Computed values

r²SCAN+D3(BJ) run on HgHI (space group P1) (remark: doubtful) finished: hole mass (harmonic mean over directions) = 3.207 m_e
PBEsol+D3 run on B1 Ga1 N1 P1, neutral Vac_N center in a sheet, 32 atoms per supercell finished: net spin moment of the cell = 1 μB, largest spin moment on one atom = 0.575 μB
r2SCAN meta-GGA run on P2 Sr1 Zn2 (space group I4/mmm, #139), Cu_Zn center, sublattice concentration 1/10 finished: lattice constant a = 3.941 Å, lattice constant c = 12.69 Å, mean distance from the doped site to its 8 nearest neighbours = 2.588 Å, change in volume per atom = -1.556 %
HSE06 hybrid DFT run on Al1 Pt6 Y2(001) surface (space group C2/m, #12), 12.0 Å slab finished: computed band gap = 0.00 eV
HSE06 hybrid DFT run on Cu2 Ge1 O3(010) surface (space group Cc, #9), 15.9 Å slab (remark: doubtful: the cells may differ in a second way, such as a distortion that only some of them made, so their differences needn't come from the stated change) finished: distance between the film's outermost nuclei = 14.48 Å
HSE06 hybrid DFT run on In3PSb2 (space group P-3m1) finished: density of states within about 0.4 eV of the Fermi level = 0.407 states/eV per atom
r²SCAN+SOC run on Mg3Zn2Sn (space group P4/mmm), (110) surface, 11.7 Å film (remark: doubtful: it includes the strain energy of another functional's geometry) finished: surface energy = 0.66 J/m²
r2SCAN meta-GGA run on Pd1 Ta1 (space group P4/nmm, #129), In_Pd center, sublattice concentration 1/16 finished: lattice constant a = 3.300 Å, lattice constant c = 6.089 Å, mean distance from the doped site to its 14 nearest neighbours = 2.986 Å, change in volume per atom = 1.115 %
BEEF-vdW run on Ba2 Ca1 Sr3 (space group Amm2, #38) finished: formation energy = 0.02 eV per atom
r2SCAN meta-GGA run on In3 Ir2 Ti3 (space group P-62m, #189), Mo_Ti center, sublattice concentration 1/9 finished: density of states within about 0.4 eV of the Fermi level = 0.460 states/eV per atom
DFT (PBEsol) run on Ag1 Ca1 Sr1(100) surface (space group I4mm, #107), 3.8 Å slab finished: surface energy = 0.65 J/m²
HSE06 hybrid DFT run on Fe4 Mn1 Ni1(010) surface (space group Amm2, #38), 8.5 Å slab finished: computed band gap = 0.00 eV
HSE06 hybrid DFT run on C4 Hf4 N1 Zr1 (space group R3m, #160), neutral Nᵢ center, 40 atoms per supercell finished: density of states within about 0.4 eV of the Fermi level = 0.113 states/eV per atom
r2SCAN meta-GGA run on ordered In₀.₂₅Ga₀.₇₅As₀.₇₅Sb₀.₂₅ (space group P3m1, #156), Si_Ga center (next to 1 As and 3 Sb), sublattice concentration 1/12 finished: lattice constant a = 4.169 Å, lattice constant c = 13.69 Å, mean distance from the doped site to its 4 nearest neighbours = 2.546 Å, change in volume per atom = 0.047 %
DFT (PBEsol) run on WRh2 (space group I41/amd) finished: bulk modulus = 315 GPa
DFT-LDA run on Cu6 Ga1 Zn1 (space group P-6m2, #187), neutral Hᵢ center, 24-atom host supercell, chemical potentials taken from the elemental phases (remark: doubtful: it includes the strain energy of another functional's geometry) finished: formation energy = 0.44 eV
r2SCAN meta-GGA run on Mg2Rh5GaB2 (space group P4/mbm), Sn substituting for Ga, 1 in 4 finished: lattice constant a = 9.393 Å, lattice constant c = 2.919 Å, mean distance from the doped site to its 8 nearest neighbours = 2.635 Å, change in volume per atom = 1.563 %
rev-vdW-DF2 run on TiTa2NbC4 (space group I-4m2), (100) surface, 11.0 Å film finished: work function = 3.97 eV
PBE0 run on Cl6 Pd1 Tl2 (space group Fm-3m, #225), Al_Tl center, sublattice concentration 1/8 finished: computed widest gap near the Fermi level = 2.563 eV, computed gap between filled and empty levels = 2.563 eV
BEEF-vdW run on Ag1 Au1 Ni2 Sn4(010) surface (space group C2/m, #12), 10.2 Å slab finished: work function = 4.64 eV
MS-PBEl run on Co1 Pd1 Ti1 Zr1(110) surface (space group P4mm, #99), 8.3 Å slab (remark: doubtful: it includes the strain energy of another functional's geometry) finished: surface energy = 1.69 J/m²
HSE06 hybrid DFT run on Ga3 La2 Pt4 Si1 (space group C222, #21), neutral Vac_Pt center (site 3 of 3), 30-atom host supercell, chemical potentials taken from the elemental phases (remark: doubtful: it includes the strain energy of another functional's geometry) finished: formation energy = 3.06 eV
r²SCAN+D4 run on Ba3 La1 O4(100) surface (space group I4/mmm, #139), 10.7 Å slab finished: density of states within about 0.2 eV of the Fermi level = 0.396 states/eV per atom
r2SCAN meta-GGA run on Al2 La1 Rh1, (001) slab, around 11 Å in thickness, indices relative to the ordered structure's axes, outermost Al exchanged for In finished: work function = 3.98 eV
vdW-DF3-opt2 run on Al1 Cs1 Te2 (space group I4/mcm, #140) finished: hole mass (harmonic mean over directions) = 0.564 m_e
DFT (PBEsol) run on ordered In₀.₄Ga₀.₆P₀.₈As₀.₂ (space group Imm2, #44) finished: formation energy = -0.30 eV per atom
DFT (PBEsol) run on Sc6RuCo (space group I4/mmm), neutral Co vacancy, 32-atom cell, from the pure elements finished: formation energy = 0.97 eV
r2SCAN meta-GGA run on Ag5 La4 Pd2 (space group P2/m, #10) finished: formation energy = -0.43 eV per atom
DFT-LDA run on Cr1 I1 Se1 (space group Pmmn, #59) (remark: doubtful: it includes the strain energy of another functional's geometry) finished: formation energy = -0.46 eV per atom
WC run on Cr1 Nb2 Ru1(110) surface (space group P4/mmm, #123), 8.7 Å slab (remark: doubtful: it includes the strain energy of another functional's geometry) finished: surface energy = 2.95 J/m²
r2SCAN meta-GGA run on Nb3 Ti4 (space group P2₁/m, #11), neutral Ti_Nb center (site 1 of 3), in the niobium-rich limit, using a cell of 28 atoms finished: formation energy = 0.00 eV
r2SCAN meta-GGA run on Ca2 Ga2 O5 (space group Ima2, #46), Cd_Ga center (4-fold site), 12.5% Cd doping (remark: doubtful: the moment doesn't fit the electron count, so bands are partly filled on this k-mesh) finished: net spin moment of the cell = 0.778 μB, largest spin moment on one atom = 0.143 μB